Calculations on a (010) slab of orthorhombic LiScGeO4 (Pnma, No. 62) with r2SCAN+U yield a surface energy of 1.06 J/m². Calculations on orthorhombic lithium gallate (Pna2_1, No. 33) with derived from AMSET without the carriers' screening of phonons (r2SCAN's bands fitted to HSE06's, with spin-orbit coupling), and from the phonons' Boltzmann equation (r2SCAN) yield a peak figure of merit with electrons at 600 K for the lattice scaled from 300 K of 0.0105. With r2SCAN+rVV10, we obtain for tetragonal AgMg2AlTe4 (I-42m, No. 121) a lattice thermal conductivity along a at 300 K by the Boltzmann equation in r2SCAN of 2.72 W/(m K), a lattice thermal conductivity along b at 300 K by the Boltzmann equation in r2SCAN of 2.72 W/(m K), a lattice thermal conductivity along c at 300 K by the Boltzmann equation in r2SCAN of 2.72 W/(m K), a free path beyond which half of the heat is carried at 300 K by the Boltzmann equation in r2SCAN of 93.7 nm, a mean lattice thermal conductivity with one isotope of each element at 300 K by the Boltzmann equation in r2SCAN of 2.75 W/(m K) and a share of the heat-carrying phonons' scattering that is by four-phonon collisions at 300 K by the Boltzmann equation in r2SCAN of 24.5 %. Calculations on tetragonal TbAuBi2 (P4/nmm, No. 129) with Meep, on r2SCAN yield a contrast of the mask's dense lines of 93.2 % and a mask's difference in best focus between two pitches of 11.3 nm.